* NaLiBeGeSe4 (I-4): PET-MAD-S 1.6 (machine-learned potential) average volume per atom 23.1 Å3/atom
* NiAs-type BeTe: RPA@r2SCAN formation enthalpy 0.01 eV atom⁻¹
* orthorhombic Mg2TiO4 (Imma, No. 74), (010) in-plane biaxial strain of -1.6%: r2SCAN0 calculated bandgap 6.19 eV
* orthorhombic In2AsP (Imm2, No. 44): vdW-DF3-opt2 DOS near E_F (about ±0.4 eV) 0.471 states/eV per atom
* tetragonal AlGa2 (I4/mmm, No. 139): BEEF-vdW calculated bandgap 0.00 eV
* cubic Pb2ScBiO6 (Fm-3m, No. 225): DD-RSH-CAM calculated bandgap 4.35 eV
* delafossite GaCuO2 (R-3m): r2SCAN formation enthalpy -1.51 eV atom⁻¹
* orthorhombic CaLaIrZn (Amm2, No. 38), -2.25% uniaxial strain parallel to [001]: r2SCAN DOS near E_F (about ±0.2 eV) 0.607 states/eV per atom, Fermi-surface average of v_F 3.829 10⁵ m/s, strain energy per atom 2.232 meV/atom, σ (uniaxial, tension positive) -1.400 GPa